{"formula": "ScY2O4Cl", "sg": "P4/mmm", "case": "same cell size and shape as DyY2O4Cl", "xc": "PBE", "mean distance to the nearest neighbour [Å]": 2.363, "mean distance from the Sc site to its 8 nearest neighbours [Å]": 2.349}